HfAu4 (I4/m), uniaxial strain ε = +1% along [001] | GGA-PBEsol | volume 17.4 Å³/atom
Sc4As3S (Cmmm), +2% biaxial strain in the (001) plane, other dimensions held | r²SCAN | computed band gap 0.00 eV
TaNb2Mn3 (P4/mmm) | PET-OMat-S (machine-learned potential) | formation energy -0.19 eV/atom
ω-Nb (P6/mmm), +1.5% uniaxial strain along [1-100] | GFN1-xTB (tight binding) | lowest optical phonon at the zone centre (negative if imaginary) -118.9 cm⁻¹